Relaxed structures from a DFT study of Gd on Hf's site in HfZrO4 (P21)

They can include metastable forms and reference structures, such as a clean host or a free molecule. Learned potentials proposed many of the starting structures, and made any amorphous part.

A periodic cell (GdHf15O64Zr16, charge -1), relaxed in r2SCAN with forces of up to 0.14 eV/Å left:
96
Lattice="-0.0046 0 10.5321 10.0993 0 5.2652 -0.0023 10.1551 5.266" pbc="T T T"
O 2.211 0.783 2.008
Zr 1.179 2.557 2.47
Zr 3.872 0.022 2.808
O 2.896 3.261 3.354
O 0.209 1.272 3.88
O 5.242 1.286 3.868
O 0.187 6.324 3.866
O 0.193 3.808 4.071
O 2.881 0.734 4.612
O 7.893 0.735 4.569
O 2.86 5.803 4.569
Hf 3.879 2.548 5.097
Hf 1.178 0.008 5.43
Hf 6.223 0.001 5.435
Hf 1.174 5.077 5.435
O 2.193 3.265 5.953
O 7.254 3.285 5.954
O 2.223 8.18 6.024
O 4.857 1.284 6.472
O 9.822 1.334 6.543
O 4.843 6.348 6.463
O 4.867 3.816 6.664
O 2.144 0.702 7.206
O 7.191 0.684 7.191
O 2.121 5.712 7.222
O 7.197 5.78 7.19
Zr 1.183 2.554 7.728
Zr 6.248 2.555 7.722
Zr 1.174 7.605 7.735
Zr 6.207 7.631 7.728
Zr 3.893 0.043 8.069
Zr 8.932 0.018 8.055
Zr 3.861 5.089 8.066
Zr 8.916 5.085 8.059
O 7.957 3.236 8.599
O 2.9 3.263 8.601
O 2.879 8.337 8.629
O 7.878 8.322 8.613
O 0.095 1.323 9.05
O 5.325 1.296 9.127
O 0.167 6.348 9.141
O 5.225 6.363 9.134
O 0.198 3.822 9.336
O 5.258 3.834 9.322
O 0.194 8.893 9.327
O 5.236 8.897 9.334
O 7.924 0.728 9.838
O 3.002 0.82 9.78
O 2.847 5.827 9.839
O 7.893 5.806 9.828
Hf 8.932 2.535 10.364
Hf 3.897 2.564 10.354
Hf 3.868 7.632 10.365
Hf 8.91 7.604 10.358
Hf 6.221 0.017 10.687
Hf 1.165 5.091 10.705
Hf 6.217 5.092 10.704
O 2.205 3.289 11.226
O 7.251 3.286 11.223
O 7.228 8.343 11.222
O 2.188 8.351 11.245
O 4.873 1.295 11.73
O 9.907 1.269 11.711
O 9.889 6.321 11.726
O 4.843 6.356 11.733
O 4.879 3.828 11.941
O 9.909 3.799 11.934
O 4.855 8.888 11.928
O 9.856 8.824 11.966
O 7.199 0.718 12.445
O 2.148 5.791 12.461
O 7.203 5.791 12.453
Zr 6.23 2.557 12.997
Zr 1.156 7.638 12.998
Zr 6.228 7.635 12.994
Zr 3.856 5.086 13.331
Zr 8.912 5.084 13.331
O 7.928 3.264 13.874
O 7.921 8.322 13.885
O 2.847 8.374 13.916
O 5.228 6.355 14.389
O 0.097 8.818 14.503
O 5.245 3.82 14.597
O 5.241 8.904 14.582
O 7.89 5.822 15.099
Hf 8.928 2.537 15.625
Hf 3.879 7.612 15.618
Hf 8.915 7.634 15.62
Gd 1.196 10.145 15.915
Hf 6.218 5.083 15.964
O 7.233 8.36 16.496
O 9.89 6.367 17
O 9.925 3.845 17.192
O 4.849 8.903 17.188
O 9.896 8.896 17.167
Zr 8.893 10.153 18.571

A periodic cell (GdHf15O64Zr16, charge +1), relaxed in r2SCAN with forces of up to 0.31 eV/Å left:
96
Lattice="-0.0046 0 10.5321 10.0993 0 5.2652 -0.0023 10.1551 5.266" pbc="T T T"
Zr 1.104 2.684 2.556
O 2.285 0.811 2.758
O 2.868 3.326 3.399
O 0.138 1.319 3.925
O 5.204 1.278 3.901
O 0.191 6.343 3.874
O 0.168 3.848 4.073
O 2.646 0.754 4.234
O 7.915 0.728 4.59
O 2.85 5.85 4.556
Hf 3.919 2.636 5.107
Hf 1.187 5.099 5.443
Hf 6.241 0.009 5.471
O 2.198 3.282 5.946
O 7.245 3.264 5.94
O 2.307 8.302 6.092
O 4.818 1.275 6.437
O 4.853 6.323 6.45
O 9.964 1.335 6.577
O 4.857 3.813 6.641
O 2.198 0.746 7.034
O 7.212 0.718 7.19
O 2.14 5.743 7.206
O 7.201 5.743 7.17
Zr 1.177 2.564 7.716
Zr 6.25 2.568 7.723
Zr 6.28 7.549 7.719
Zr 1.202 7.609 7.746
Zr 4.125 10.015 8.03
Zr 3.887 0.04 8.065
Zr 8.937 0.02 8.055
Zr 3.866 5.1 8.066
Zr 8.914 5.117 8.073
O 2.881 3.272 8.608
O 7.946 3.253 8.607
O 2.951 8.295 8.626
O 7.904 8.299 8.614
O 0.108 1.312 9.035
O 5.308 1.29 9.113
O 0.186 6.336 9.136
O 5.229 6.354 9.139
O 0.195 3.808 9.336
O 5.254 3.832 9.305
O 0.201 8.893 9.31
O 5.286 8.882 9.347
O 7.916 0.726 9.849
O 2.966 0.823 9.774
O 7.885 5.815 9.826
O 2.851 5.803 9.851
Hf 3.884 2.57 10.34
Hf 8.899 2.553 10.374
Hf 3.858 7.607 10.381
Hf 8.91 7.602 10.38
Hf 1.158 5.077 10.694
Hf 6.207 5.083 10.703
Hf 1.021 10.139 10.751
O 7.215 3.262 11.235
O 2.186 8.384 11.234
O 7.24 8.363 11.235
O 2.183 3.21 11.284
O 4.805 1.236 11.725
O 4.848 6.345 11.736
O 9.908 6.333 11.734
O 9.83 1.27 11.755
O 4.858 3.808 11.936
O 9.911 3.802 11.925
O 4.858 8.888 11.932
O 9.882 8.833 11.97
O 7.214 5.786 12.441
O 7.121 0.676 12.478
O 2.142 5.787 12.45
Zr 6.223 2.552 12.996
Zr 1.165 7.626 12.992
Zr 6.237 7.627 12.991
Zr 8.855 0.002 13.325
Zr 3.855 5.097 13.317
Zr 8.916 5.078 13.323
O 7.925 3.244 13.877
O 7.924 8.338 13.878
O 2.816 8.406 13.927
O 5.234 6.351 14.381
O 0.089 8.83 14.505
O 5.246 3.827 14.582
O 5.231 8.899 14.571
O 7.899 5.821 15.082
Hf 8.941 2.528 15.632
Hf 3.889 7.603 15.608
Hf 8.917 7.61 15.595
Hf 6.231 5.08 15.941
Gd 1.165 10.11 15.861
Hf 6.236 10.15 15.922
O 7.269 8.342 16.483
O 9.895 6.37 16.996
O 9.886 3.866 17.191
O 4.942 8.824 17.155
O 9.884 8.898 17.171

A periodic cell (GdHf15O64Zr16, charge +1), relaxed in r2SCAN with forces of up to 0.49 eV/Å left:
96
Lattice="-0.0046 0 10.5321 10.0993 0 5.2652 -0.0023 10.1551 5.266" pbc="T T T"
O 2.223 0.798 1.957
Zr 1.172 2.561 2.461
Zr 3.862 0.009 2.808
O 2.869 3.277 3.373
O 0.177 1.245 3.826
O 5.219 1.274 3.841
O 0.2 6.313 3.851
O 0.189 3.782 4.071
O 7.898 0.732 4.568
O 2.856 5.801 4.568
O 2.83 0.766 4.688
Hf 3.863 2.557 5.102
Hf 1.168 5.065 5.415
O 2.195 3.258 6.019
O 7.227 3.26 5.966
O 2.239 8.218 6.026
O 4.841 1.239 6.451
O 0.051 1.266 6.456
O 9.772 1.329 6.544
O 4.849 6.337 6.462
O 4.853 3.798 6.666
O 7.119 0.637 7.219
O 2.109 5.717 7.205
O 7.209 5.774 7.178
Zr 6.243 2.549 7.716
Zr 1.17 7.585 7.71
Zr 6.223 7.616 7.729
Zr 1.126 2.707 7.801
O 2.36 0.909 8.009
Zr 3.856 5.107 8.053
Zr 8.919 5.073 8.053
O 7.956 3.209 8.607
O 7.887 8.356 8.606
O 2.867 3.373 8.681
O 2.822 8.385 8.673
O 0.055 1.367 9.057
O 0.165 6.351 9.142
O 5.221 6.361 9.127
O 5.273 1.284 9.157
O 5.265 3.837 9.299
O 0.17 3.858 9.331
O 0.155 8.859 9.278
O 5.218 8.885 9.329
O 2.782 0.896 9.464
O 7.895 5.813 9.805
O 2.828 5.887 9.824
O 7.949 0.693 9.859
Hf 8.923 7.591 10.33
Hf 8.939 2.509 10.362
Hf 3.933 2.649 10.355
Hf 3.869 7.621 10.362
Hf 1.1 10.081 10.535
Hf 6.241 0.017 10.723
Hf 1.176 5.104 10.705
Hf 6.232 5.086 10.676
Hf 6.245 10.132 10.653
O 2.206 3.287 11.228
O 7.233 3.252 11.198
O 7.261 8.323 11.205
O 2.266 8.512 11.325
O 4.811 1.267 11.68
O 4.851 6.325 11.716
O 9.89 6.318 11.713
O 4.861 3.817 11.91
O 9.851 3.81 11.918
O 4.942 8.811 11.898
O 9.849 8.816 11.944
O 7.235 0.755 12.434
O 7.202 5.743 12.43
O 2.17 5.825 12.435
Zr 6.229 2.568 12.991
Zr 6.29 7.546 12.977
Zr 1.181 7.642 12.994
Zr 3.856 5.087 13.329
Zr 8.905 5.105 13.334
Zr 4.149 10.032 13.282
Zr 8.879 10.154 13.289
O 7.906 3.279 13.879
O 7.933 8.28 13.871
O 2.917 8.35 13.906
O 5.229 6.338 14.387
O 0.125 8.823 14.47
O 5.237 3.812 14.582
O 5.298 8.879 14.602
O 7.873 5.816 15.093
Hf 8.904 2.55 15.626
Hf 3.878 7.587 15.626
Hf 8.889 7.603 15.628
Hf 6.204 5.066 15.962
Gd 1.104 10.138 15.956
O 7.233 8.363 16.504
O 9.91 6.372 17
O 9.906 8.899 17.13
O 9.924 3.844 17.179
O 4.858 8.9 17.208
Zr 8.918 10.153 18.562

A periodic cell (GdHf15O64Zr16, charge +1), relaxed in r2SCAN with forces of up to 0.32 eV/Å left:
96
Lattice="-0.0046 0 10.5321 10.0993 0 5.2652 -0.0023 10.1551 5.266" pbc="T T T"
Zr 1.134 2.632 2.457
O 2.888 3.26 3.34
O 0.237 1.258 3.832
O 5.317 1.274 3.887
O 0.181 6.295 3.854
O 0.198 3.799 4.043
O 2.841 0.765 4.451
O 2.84 5.828 4.541
O 7.97 0.696 4.599
Hf 3.885 2.555 5.076
Hf 1.18 0.01 5.414
Hf 1.168 5.083 5.426
O 7.245 3.248 5.965
O 2.216 3.27 5.956
O 2.185 8.13 6.027
O 4.858 1.247 6.412
O 4.823 6.323 6.45
O 9.868 1.329 6.553
O 4.866 3.779 6.669
O 2.189 0.731 7.249
O 7.153 0.66 7.221
O 2.112 5.675 7.23
O 7.191 5.778 7.168
Zr 6.229 2.52 7.733
Zr 1.189 2.58 7.719
Zr 1.183 7.583 7.745
Zr 6.212 7.596 7.701
Zr 8.899 5.085 8.043
Zr 8.928 0.014 8.064
Zr 3.856 5.049 8.052
Zr 4.016 10.15 8.123
O 7.951 3.225 8.579
O 7.836 8.319 8.606
O 2.874 8.386 8.624
O 2.899 3.197 8.687
O 0.123 1.305 9.023
O 5.011 1.268 9.145
O 5.21 6.347 9.114
O 0.154 6.351 9.142
O 0.217 3.823 9.332
O 5.301 3.825 9.318
O 0.192 8.9 9.336
O 5.244 8.888 9.327
O 7.858 0.781 9.805
O 2.835 5.844 9.811
O 7.886 5.79 9.802
Hf 8.866 7.546 10.345
Hf 3.861 7.603 10.34
Hf 8.923 2.547 10.353
Hf 3.949 2.69 10.469
Hf 6.209 0.011 10.684
O 2.898 0.881 10.723
Hf 1.158 5.118 10.693
Hf 6.223 5.113 10.701
Hf 6.283 10.144 10.687
O 7.269 3.309 11.23
O 7.223 8.314 11.222
O 2.228 3.405 11.292
O 2.247 8.415 11.281
O 9.933 1.268 11.674
O 9.885 6.313 11.725
O 4.843 6.361 11.725
O 4.995 1.353 11.772
O 9.909 3.801 11.912
O 4.9 3.863 11.94
O 4.887 8.86 11.906
O 9.833 8.807 11.981
O 2.445 0.864 12.167
O 7.232 0.719 12.44
O 7.212 5.781 12.448
O 2.16 5.86 12.441
Zr 6.272 2.579 13
Zr 1.146 7.633 12.986
Zr 6.256 7.601 13.013
Zr 3.934 10.091 13.181
Zr 3.834 5.098 13.325
Zr 8.926 5.077 13.326
O 7.966 3.248 13.89
O 7.926 8.336 13.89
O 2.763 8.528 14.005
O 5.204 6.352 14.383
O 0.025 8.743 14.448
O 5.24 3.814 14.584
O 5.234 8.895 14.556
O 7.871 5.825 15.084
Hf 8.942 2.535 15.62
Hf 3.864 7.609 15.623
Hf 8.904 7.629 15.615
Gd 1.006 9.998 15.856
Hf 6.216 5.063 15.958
O 7.228 8.381 16.487
O 9.881 6.374 17.001
O 9.915 8.899 17.144
O 9.914 3.855 17.173
O 4.842 8.902 17.17
Zr 8.892 10.142 18.532

A periodic cell (GdHf31O128Zr32, charge -1), relaxed in r2SCAN:
192
Lattice="10.1016 -10.1551 -0.0009 -10.1016 -10.1551 0.0009 -10.097 0 -10.5312" pbc="T T T"
Hf -13.972 -15.236 -10.36
Hf -8.924 -15.225 -10.361
Gd -18.995 -10.166 -10.414
Hf -8.922 -10.151 -10.362
Hf -3.876 -10.159 -10.36
Hf -13.969 -10.142 -10.368
Hf -13.977 -5.066 -10.356
Hf -8.92 -5.085 -10.361
O -7.887 -17.022 -9.837
O -12.948 -11.953 -9.833
O -7.899 -11.95 -9.831
O -2.868 -11.971 -9.84
O -12.942 -6.87 -9.835
O -7.898 -6.896 -9.84
O -2.845 -6.878 -9.832
O -7.868 -1.98 -9.772
O -5.247 -13.953 -9.331
O -10.292 -13.943 -9.332
O -15.313 -8.86 -9.335
O -10.286 -8.883 -9.332
O -5.247 -8.881 -9.333
O -10.302 -3.838 -9.337
O -5.24 -3.81 -9.332
O -0.279 -8.823 -9.249
O -10.268 -16.467 -9.133
O -5.216 -16.482 -9.119
O -0.236 -11.49 -9.091
O -15.331 -11.412 -9.135
O -10.28 -11.415 -9.131
O -5.24 -11.42 -9.125
O -10.281 -6.359 -9.128
O -5.226 -6.348 -9.127
O -12.99 -14.523 -8.61
O -7.939 -14.516 -8.607
O -2.891 -14.524 -8.605
O -7.941 -9.454 -8.605
O -2.917 -9.476 -8.594
O -12.982 -9.444 -8.611
O -7.967 -4.447 -8.577
O -7.88 -19.521 -8.524
Zr -8.918 -17.753 -8.061
Zr -13.971 -12.681 -8.068
Zr -8.915 -12.678 -8.065
Zr -3.865 -12.677 -8.062
Zr -13.965 -7.602 -8.066
Zr -8.909 -7.606 -8.065
Zr -3.856 -7.617 -8.065
Zr -8.917 -2.554 -8.064
Zr -11.279 -15.219 -7.736
Zr -6.233 -15.218 -7.726
Zr -16.327 -10.137 -7.724
Zr -11.279 -10.144 -7.736
Zr -6.228 -10.142 -7.731
Zr -1.165 -10.141 -7.742
Zr -11.281 -5.074 -7.737
Zr -6.231 -5.077 -7.733
O -7.209 -17.037 -7.168
O -12.254 -11.987 -7.196
O -7.206 -11.982 -7.184
O -2.173 -11.987 -7.172
O -12.25 -6.914 -7.194
O -7.191 -6.924 -7.191
O -2.149 -6.907 -7.195
O -7.213 -1.817 -7.17
O -9.917 -13.956 -6.67
O -4.869 -13.954 -6.666
O -14.961 -8.875 -6.664
O -9.916 -8.882 -6.68
O -4.866 -8.879 -6.666
O -9.926 -3.814 -6.662
O -4.869 -3.803 -6.672
O 0.206 -8.881 -6.643
O -9.906 -16.49 -6.461
O -4.845 -16.492 -6.463
O -14.944 -11.422 -6.464
O -9.899 -11.418 -6.475
O -4.856 -11.414 -6.463
O 0.194 -11.42 -6.459
O -9.899 -6.346 -6.465
O -4.848 -6.343 -6.466
O -7.252 -14.478 -5.959
O -2.201 -14.496 -5.967
O -12.302 -9.415 -5.968
O -7.246 -9.412 -5.963
O -2.196 -9.405 -5.972
O -7.252 -4.334 -5.965
O -2.201 -4.329 -5.969
O 2.876 -9.417 -5.924
Hf -6.222 -17.763 -5.432
Hf -11.276 -12.684 -5.443
Hf -6.221 -12.684 -5.43
Hf -1.173 -12.69 -5.44
Hf -11.273 -7.614 -5.44
Hf -6.219 -7.612 -5.435
Hf -1.161 -7.615 -5.439
Hf -6.228 -2.529 -5.442
Hf -8.924 -15.226 -5.092
Hf -3.874 -15.227 -5.096
Hf -8.924 -10.15 -5.099
Hf -3.866 -10.152 -5.101
Hf 1.179 -10.151 -5.096
Hf -13.983 -10.146 -5.097
Hf -8.93 -5.071 -5.098
Hf -3.876 -5.069 -5.101
O -2.846 -17.029 -4.568
O 2.2 -11.957 -4.561
O -7.898 -11.949 -4.556
O -2.844 -11.949 -4.562
O -7.899 -6.869 -4.577
O -2.837 -6.865 -4.576
O 2.206 -6.867 -4.558
O -2.851 -1.792 -4.571
O -5.246 -13.957 -4.066
O -0.198 -13.957 -4.066
O -10.292 -8.882 -4.097
O -5.235 -8.876 -4.067
O -0.192 -8.877 -4.06
O 4.854 -8.873 -4.061
O -5.251 -3.801 -4.074
O -0.199 -3.801 -4.068
O -5.227 -16.495 -3.862
O -0.182 -16.497 -3.863
O -10.295 -11.418 -3.896
O -5.225 -11.422 -3.867
O -0.18 -11.418 -3.86
O 4.862 -11.414 -3.87
O -5.23 -6.336 -3.87
O -0.175 -6.34 -3.861
O -2.878 -9.443 -3.356
O -2.904 -19.596 -3.349
O -7.944 -14.52 -3.338
O -2.891 -14.522 -3.345
O 2.153 -14.522 -3.346
O 2.15 -9.45 -3.332
O -7.945 -9.444 -3.34
O -2.898 -4.375 -3.344
Zr -3.868 -17.757 -2.796
Zr -8.936 -12.675 -2.797
Zr -3.864 -12.68 -2.802
Zr 1.181 -12.682 -2.8
Zr -8.916 -7.6 -2.806
Zr -3.851 -7.591 -2.81
Zr 1.184 -7.607 -2.796
Zr -3.885 -2.529 -2.803
Zr -6.237 -15.227 -2.47
Zr -1.184 -15.22 -2.463
Zr -11.304 -10.161 -2.489
Zr -6.202 -10.115 -2.462
Zr -1.178 -10.142 -2.467
Zr 3.866 -10.141 -2.469
Zr -6.235 -5.058 -2.473
Zr -1.183 -5.073 -2.469
O -2.174 -17.04 -1.918
O -2.153 -11.986 -1.926
O 2.889 -11.985 -1.924
O -7.247 -11.935 -1.882
O -7.207 -6.876 -1.934
O -2.141 -6.919 -1.927
O 2.9 -6.918 -1.928
O -2.218 -1.834 -1.917
O -10.008 -8.832 -1.487
O -4.867 -13.961 -1.409
O 0.178 -13.954 -1.404
O -4.773 -8.862 -1.413
O 0.191 -8.884 -1.401
O 5.231 -8.879 -1.404
O -4.873 -3.794 -1.402
O 0.188 -3.835 -1.404
O -10.001 -11.495 -1.296
O -4.857 -16.496 -1.198
O 0.198 -16.487 -1.198
O -4.846 -11.412 -1.213
O 0.2 -11.419 -1.199
O 5.227 -11.412 -1.199
O 0.2 -6.354 -1.197
O -4.842 -6.321 -1.21
O -7.093 -9.328 -0.761
O -2.204 -14.484 -0.697
O 2.849 -14.482 -0.703
O -2.174 -9.43 -0.689
O 2.853 -9.416 -0.698
O 7.891 -9.421 -0.696
O 2.864 -4.361 -0.701
O -2.204 -4.35 -0.705
Hf -1.172 -17.774 -0.17
Hf -6.213 -12.705 -0.177
Hf -1.173 -12.685 -0.171
Hf 3.874 -12.687 -0.169
Hf -6.2 -7.591 -0.182
Hf -1.169 -7.619 -0.167
Hf 3.882 -7.616 -0.171
Hf -1.187 -2.553 -0.172

A periodic cell (GdHf31O128Zr32, charge +1), relaxed in r2SCAN:
192
Lattice="10.1016 -10.1551 -0.0009 -10.1016 -10.1551 0.0009 -10.097 0 -10.5312" pbc="T T T"
Gd -19.032 -10.196 -10.461
Hf -13.971 -15.259 -10.389
Hf -8.925 -15.233 -10.363
Hf -13.94 -10.158 -10.394
Hf -3.878 -10.161 -10.375
Hf -8.926 -10.148 -10.373
Hf -13.981 -5.07 -10.359
Hf -8.924 -5.083 -10.374
O -7.896 -6.887 -9.853
O -7.91 -17.101 -9.769
O -12.904 -11.96 -9.842
O -2.869 -11.963 -9.842
O -7.894 -11.946 -9.842
O -12.951 -6.889 -9.838
O -2.849 -6.896 -9.844
O -7.777 -1.844 -9.699
O -5.244 -8.889 -9.354
O -5.227 -3.837 -9.35
O -5.25 -13.955 -9.336
O -10.285 -13.94 -9.335
O -15.36 -8.918 -9.321
O -10.298 -8.879 -9.34
O -10.283 -3.822 -9.343
O -15.226 -11.49 -9.162
O -0.138 -8.816 -9.209
O -5.223 -16.5 -9.119
O -10.304 -16.443 -9.125
O -0.216 -11.481 -9.091
O -10.266 -11.407 -9.14
O -5.236 -11.418 -9.135
O -5.226 -6.359 -9.139
O -10.281 -6.35 -9.144
O -12.985 -14.557 -8.631
O -7.952 -14.534 -8.606
O -2.887 -14.521 -8.616
O -13.022 -9.469 -8.6
O -2.89 -9.454 -8.614
O -7.933 -9.44 -8.634
O -7.952 -4.415 -8.603
Zr -13.886 -12.763 -8.076
Zr -8.912 -12.669 -8.07
Zr -3.87 -12.674 -8.068
Zr -13.954 -7.605 -8.074
Zr -8.908 -7.605 -8.075
Zr -3.861 -7.612 -8.07
Zr -8.897 -2.553 -8.058
Zr -8.997 -17.62 -7.968
O -7.818 -19.495 -7.765
Zr -16.071 -10.3 -7.773
Zr -11.274 -5.07 -7.753
Zr -11.285 -15.186 -7.719
Zr -6.231 -15.192 -7.734
Zr -11.27 -10.138 -7.749
Zr -6.231 -10.139 -7.74
Zr -1.179 -10.136 -7.741
Zr -6.227 -5.078 -7.746
O -12.223 -11.999 -7.205
O -7.205 -11.978 -7.192
O -2.176 -11.979 -7.182
O -12.256 -6.911 -7.204
O -7.202 -6.913 -7.198
O -2.156 -6.89 -7.188
O -7.151 -1.845 -7.172
O -7.227 -16.971 -7.134
O -9.91 -13.938 -6.661
O -4.86 -13.945 -6.665
O -9.919 -8.874 -6.69
O -4.873 -8.876 -6.677
O -9.924 -3.81 -6.671
O -4.87 -3.808 -6.675
O -15.002 -8.876 -6.647
O 0.128 -8.837 -6.594
O -9.929 -16.452 -6.453
O -4.831 -16.474 -6.475
O -14.897 -11.433 -6.468
O -9.897 -11.401 -6.478
O -4.86 -11.407 -6.467
O 0.186 -11.422 -6.477
O -9.906 -6.34 -6.474
O -4.854 -6.34 -6.471
O 2.646 -9.39 -6.302
O -7.243 -14.459 -5.96
O -2.194 -14.494 -5.98
O -12.307 -9.407 -5.98
O -7.253 -9.405 -5.971
O -2.221 -9.406 -5.963
O -7.26 -4.335 -5.97
O -2.22 -4.305 -5.979
Hf -1.197 -12.708 -5.457
Hf -6.176 -17.658 -5.437
Hf -11.265 -12.671 -5.434
Hf -6.222 -12.67 -5.431
Hf -11.271 -7.608 -5.449
Hf -6.226 -7.607 -5.441
Hf -1.21 -7.6 -5.423
Hf -6.246 -2.555 -5.432
Hf -8.912 -15.194 -5.086
Hf -3.86 -15.2 -5.098
Hf 1.016 -10.177 -5.051
Hf -13.96 -10.135 -5.078
Hf -8.923 -10.142 -5.1
Hf -3.889 -10.148 -5.095
Hf -8.937 -5.075 -5.101
Hf -3.892 -5.065 -5.099
O -2.853 -17.026 -4.574
O -2.861 -11.96 -4.572
O -7.901 -11.942 -4.555
O 2.188 -11.921 -4.578
O -7.904 -6.868 -4.573
O -2.868 -6.857 -4.565
O 2.211 -6.849 -4.576
O -2.84 -1.769 -4.566
O -0.201 -13.951 -4.07
O -5.246 -13.949 -4.068
O -10.301 -8.881 -4.103
O -5.253 -8.869 -4.063
O 4.81 -8.871 -4.114
O -5.254 -3.804 -4.07
O -0.202 -3.795 -4.069
O -0.253 -8.872 -4.021
O -5.237 -16.481 -3.891
O -0.188 -16.494 -3.864
O -10.293 -11.412 -3.891
O -5.24 -11.416 -3.856
O -0.207 -11.413 -3.874
O 4.861 -11.412 -3.886
O -5.248 -6.334 -3.867
O -0.172 -6.336 -3.873
O 2.199 -9.407 -3.513
O -2.888 -14.523 -3.351
O 2.158 -14.51 -3.355
O -2.899 -4.367 -3.351
O -2.924 -19.581 -3.344
O -7.943 -14.506 -3.343
O -7.948 -9.44 -3.326
O -2.906 -9.45 -3.34
Zr -3.865 -17.741 -2.803
Zr -8.938 -12.672 -2.804
Zr -3.866 -12.676 -2.807
Zr 1.183 -12.695 -2.805
Zr -8.924 -7.6 -2.81
Zr -3.871 -7.589 -2.804
Zr 1.184 -7.594 -2.814
Zr -3.887 -2.53 -2.807
Zr -6.242 -15.216 -2.475
Zr -1.184 -15.226 -2.461
Zr -11.316 -10.158 -2.498
Zr 3.862 -10.141 -2.492
Zr -6.238 -5.06 -2.468
Zr -1.188 -5.07 -2.475
Zr -6.212 -10.114 -2.448
Zr -1.209 -10.133 -2.447
O -2.178 -17.05 -1.908
O -2.157 -11.981 -1.929
O 2.885 -11.981 -1.943
O -7.27 -11.916 -1.856
O -7.224 -6.876 -1.901
O -2.147 -6.919 -1.931
O 2.893 -6.903 -1.944
O -2.221 -1.828 -1.919
O -10.013 -8.838 -1.494
O -4.868 -13.966 -1.423
O 0.192 -13.969 -1.408
O -4.785 -8.864 -1.394
O 0.204 -8.884 -1.415
O 5.23 -8.88 -1.435
O -4.876 -3.794 -1.403
O 0.181 -3.827 -1.41
O -10.008 -11.487 -1.29
O -4.867 -16.499 -1.22
O 0.192 -16.501 -1.184
O -4.852 -11.42 -1.212
O 0.205 -11.421 -1.22
O 5.221 -11.405 -1.215
O -4.846 -6.321 -1.212
O 0.203 -6.348 -1.214
O 2.832 -9.408 -0.761
O -2.201 -14.487 -0.706
O 2.847 -14.492 -0.693
O -2.162 -9.422 -0.683
O 7.914 -9.429 -0.681
O -7.102 -9.341 -0.692
O -2.206 -4.354 -0.705
O 2.849 -4.327 -0.715
Hf -1.167 -17.787 -0.159
Hf -6.205 -12.719 -0.186
Hf -1.15 -12.691 -0.185
Hf 3.876 -12.684 -0.176
Hf -6.207 -7.585 -0.173
Hf -1.158 -7.603 -0.177
Hf 3.874 -7.623 -0.186
Hf -1.203 -2.56 -0.171

A periodic cell (GdHf15O64Zr16, charge +1), relaxed in r2SCAN with forces of up to 0.53 eV/Å left:
96
Lattice="-0.0046 0 10.5321 10.0993 0 5.2652 -0.0023 10.1551 5.266" pbc="T T T"
O 2.269 0.833 1.928
Zr 1.159 2.556 2.483
Zr 3.87 0.01 2.814
O 2.877 3.284 3.348
O 0.142 1.264 3.866
O 5.239 1.26 3.851
O 0.193 6.322 3.859
O 0.179 3.804 4.065
O 7.924 0.747 4.56
O 2.834 0.77 4.575
O 2.863 5.808 4.573
Hf 3.871 2.545 5.081
Hf 1.139 0.046 5.414
Hf 1.169 5.082 5.424
O 2.199 3.281 5.965
O 7.244 3.263 5.965
O 2.276 8.217 6.054
O 4.844 1.231 6.426
O 9.841 1.32 6.529
O 4.85 6.327 6.462
O 4.861 3.788 6.651
O 7.147 0.698 7.196
O 2.086 0.761 7.221
O 2.124 5.713 7.222
O 7.201 5.764 7.173
Zr 6.271 2.552 7.635
Zr 1.162 2.621 7.718
Zr 1.188 7.611 7.73
Zr 6.23 7.599 7.739
Zr 8.919 0.013 8.024
Zr 3.846 5.052 8.052
Zr 8.909 5.083 8.054
O 7.931 3.258 8.583
O 7.9 8.33 8.597
O 2.879 3.254 8.669
O 2.863 8.35 8.677
O 0.157 1.333 9.068
O 5.223 6.319 9.121
O 0.178 6.361 9.147
O 4.831 1.132 9.211
O 0.198 3.84 9.322
O 5.293 3.763 9.323
O 0.206 8.903 9.33
O 5.252 8.865 9.316
O 3.432 0.736 9.677
O 7.75 0.816 9.761
O 2.849 5.82 9.839
O 7.897 5.828 9.816
Hf 8.889 2.555 10.349
Hf 3.897 7.592 10.339
Hf 8.932 7.613 10.347
Hf 3.908 2.715 10.47
Hf 1.152 5.101 10.697
Hf 6.244 5.093 10.697
Hf 6.252 10.144 10.654
O 2.171 3.304 11.237
O 7.239 3.296 11.239
O 7.297 8.373 11.236
O 2.372 8.548 11.393
O 4.896 1.317 11.719
O 9.864 1.286 11.697
O 4.864 6.338 11.733
O 9.904 6.352 11.727
O 4.955 8.808 11.849
O 4.87 3.845 11.947
O 9.89 3.828 11.912
O 9.929 8.877 11.932
O 7.203 0.69 12.448
O 2.162 5.835 12.43
O 7.222 5.782 12.44
Zr 6.244 2.543 13.005
Zr 1.115 7.616 12.994
Zr 6.279 7.601 13.004
Zr 3.717 9.906 13.002
Zr 8.919 0.011 13.307
Zr 3.846 5.103 13.346
Zr 8.922 5.093 13.328
O 7.939 3.26 13.885
O 7.967 8.331 13.87
O 2.79 8.337 13.976
O 5.241 6.331 14.392
O 0.119 8.832 14.495
O 5.255 8.858 14.525
O 5.248 3.801 14.589
O 7.886 5.833 15.086
Hf 8.96 2.538 15.612
Hf 3.915 7.597 15.63
Hf 8.925 7.627 15.609
Hf 6.212 5.084 15.944
Gd 1.238 10.128 15.917
Hf 6.209 10.097 15.996
O 7.24 8.349 16.49
O 9.893 6.373 16.998
O 9.926 8.897 17.145
O 9.912 3.843 17.181
O 4.859 8.884 17.201
